Simulation summary

LAK ΔSCF on r2SCAN geometries run on a-InGaZnO4 (cooling rate 3 K/ps), O atom (neighbours Ga at 1.88 Å (which has 5 O), Zn at 1.96 Å (4 O), Zn at 2.02 Å (4 O), In at 2.23 Å (6 O)), defect-free quenched configuration #1 (remark: not checked against measurements; a learned potential made the glass) finished: ΔBE(O 1s) relative to the O mean in the defect-free film = 0.47 eV